formula; space group; case; method; remark; result
tetragonal intermetallic Zr5NiZn4(1 1 0) slab; No. 123; 9.2 Å film; GGA-PBEsol; -; density of states within about 0.2 eV of the Fermi level 1.037 states/eV per atom
orthorhombic indium gallium aluminum arsenide (In2GaAl2As5); No. 44; (0 1 0) surface plane, 8.3 Å film; GGA-PBEsol; -; ionization potential 5.06 eV
rhombohedral intermetallic TaNb2Co9; No. 166; -; r²SCAN; -; "elastic constant C33 494.4 GPa; elastic constant C44 124.6 GPa; Poisson's ratio (Hill average) 0.276; longitudinal speed of sound in a polycrystal 6.505 km/s; transverse speed of sound in a polycrystal 3.618 km/s; elastic Debye temperature 528.9 K"
magnesium lanthanum arsenide (Mg2LaAs2); -; (10-11)-oriented film, about 10 Å thick (on the ordered crystal's own axes); WC; -; work function 4.32 eV
MoIr3; P63/mmc; Cr substituting for Mo, 1 in 6; GGA-PBEsol; -; density of states within about 0.4 eV of the Fermi level 0.670 states/eV per atom
trigonal intermetallic Au2Cu2Sn3Bi; No. 156; neutral C interstitial (C_{i}), 32-atom cell; r²SCAN; -; density of states within about 0.4 eV of the Fermi level 0.379 states/eV per atom
tetragonal rubidium palladium iodide (Rb2PdI6); No. 87; -; GGA-PBEsol; doubtful: it relaxed to a cell whose proportions differ from the given one's by over 8%; "elastic constant C13 11.51 GPa; elastic constant C33 20.81 GPa; elastic constant C44 1.79 GPa; Poisson's ratio (Hill average) 0.390; longitudinal speed of sound in a polycrystal 1.910 km/s; transverse speed of sound in a polycrystal 0.811 km/s"
Cd2HgS3; Cmc21; (010) surface, 3.6 Å film; TM; -; ionization potential 5.62 eV
TaV3Cu2; Amm2; -; BEEF-vdW; -; volume 14.0 Å³/atom
rhombohedral intermetallic MgLaPd2; No. 166; neutral La vacancy defect (VLa), 64-atom cell; r²SCAN; -; density of states within about 0.4 eV of the Fermi level 0.430 states/eV per atom
orthorhombic intermetallic Y2Cu2Ga(1 0 0) slab; No. 65; 8.1 Å film; r²SCAN; -; work function 3.46 eV
CaSn2; R-3m; In substituting for Sn (6-fold site), 1 in 16; r²SCAN; -; density of states within about 0.4 eV of the Fermi level 0.123 states/eV per atom
NaInGe; F-43m; Hg substituting for Na, 1 in 8; r2SCAN-L; -; density of states within about 0.4 eV of the Fermi level 0.162 states/eV per atom
rhombohedral tantalum niobium carbide (TaNb5C3); No. 146; neutral Nb vacancy defect (VNb) (site 3 of 3), 36-atom cell, from the pure elements; GGA-PBEsol; -; formation energy 5.19 eV
orthorhombic intermetallic TiTaPtAl3(1 1 0) slab; No. 38; 8.2 Å film; r2SCAN+SOC; -; surface energy 2.15 J/m2
tetragonal zirconium niobium silicide (Zr2NbSi2); No. 127; (1 0 1) surface plane, 11.4 Å film; GGA-PBEsol; -; density of states within about 0.2 eV of the Fermi level 0.608 states/eV per atom
orthorhombic BiO8SbY2(0 1 0) slab; No. 65; 10.8 Å film; GGA-PBEsol; -; electron affinity 6.66 eV
Ti5W3C4; R3m; -; r²SCAN; -; density of states within about 0.4 eV of the Fermi level 0.647 states/eV per atom
tetragonal FrLiPo(1 0 0) slab; No. 129; 12.9 Å film; HSE; -; electron affinity 2.23 eV
2H-NbSe2; No. 194; substitutional Hf impurity at the Nb site (HfNb), 1 in 8; r²SCAN; doubtful: it includes the strain energy of another functional's geometry; substitution energy -0.84 eV
trigonal IMgO6Tl; No. 149; -; LDA; -; calculated band gap 0.19 eV
HP-Bi2O3; P31c; Pd substituting for Bi (5-fold site), 12.5% Pd; MS1; -; "net spin moment of the cell 1 μB; largest spin moment on one atom 0.539 μB"
monoclinic silver oxide (Ag3O4); No. 14; (0 1 0) surface plane, 13.8 Å film; r²SCAN; -; "mean distance to the nearest neighbour 2.021 Å; distance between the film's outermost nuclei 12.44 Å; shortest distance between two atoms 1.987 Å"
NaCl-type NpS; -; -; r²SCAN; -; volume 21.7 Å³/atom